DFT results

Compound	Space group	Theory	Largest site-resolved magnetic moment [μ_B]	net magnetization [T]	Energy of the lowest non-ferromagnetic order relative to the ferromagnetic state [meV per magnetic atom]
MnVCl5	C2/m	r2SCANh	4.44	0.47	1
Gd4O2N2Se	R-3m	r2SCAN	6.90	0.00	-3